{"formula": "CdZn₄Se₄Te(010) slab", "sg": "Imm2, orthorhombic", "case": "8.2 Å thick film", "xc": "DFT (r2SCAN)", "ionization potential [eV]": 5.23}
{"formula": "NbPd5Al", "sg": "P4/mmm", "case": "Cu substituting for Pd (11-fold site), 1 in 20", "xc": "hybrid DFT (HSE06)", "density of states within about 0.4 eV of the Fermi level [states/eV per atom]": 0.394}
{"formula": "Zn₁₄FeS₆Se₉", "sg": "P1, triclinic", "xc": "DFT (r2SCAN)", "largest spin moment on one atom [μB]": 3.391}
{"formula": "In2Ga4As5Sb", "sg": "C2", "case": "Te substituting for As (site 1 of 3), 1 in 10", "xc": "WC", "calculated gap between filled and empty levels [eV]": 0.000}
{"formula": "Mg2La3Pt2AuIn", "sg": "Amm2", "case": "(010) surface, 19.7 Å film", "xc": "hybrid DFT (HSE06)", "work function [eV]": 2.74}
{"formula": "Nb₂Mo₃Si₁₀", "sg": "Fmmm, orthorhombic", "case": "neutral antisite molybdenum on the niobium sublattice (Mo_{Nb}), 45-site supercell", "xc": "DFT (r2SCAN)", "mean outward shift of the defect site's first shell of neighbours [Å]": -0.024, "largest shift of a host atom [Å]": 0.034}
{"formula": "Sn₄SSe₇", "case": "antimony atom occupying a selenium lattice site (Sb_{Se}) (site 7 of 7) in a sheet, 1 out of 21", "xc": "hybrid DFT (HSE06)", "remark": "doubtful", "substitution energy [eV]": 2.01}
{"formula": "RuRh₂NiAl₄", "sg": "Amm2, orthorhombic", "xc": "DFT (r2SCAN)", "lattice constant a [Å]": 4.158, "lattice constant b [Å]": 5.964, "lattice constant c [Å]": 8.300}